{"formula": "cubic In2O3", "case": "complex of a Mg substitutional on In and a N substitutional on O, charge +2, spin 1, on the In site with 6 O at a mean 2.19 Å, about C1 symmetry, nucleus: In with 5 O at 2.10 to 2.17 Å, 3.47 Å from the atom with the most spin", "xc": "PBEsol on HSE06 geometries", "indium-115 quadrupole coupling constant eQV_zz/h [MHz]": 231, "Voronoi spin population of the atom [electrons]": 0.009}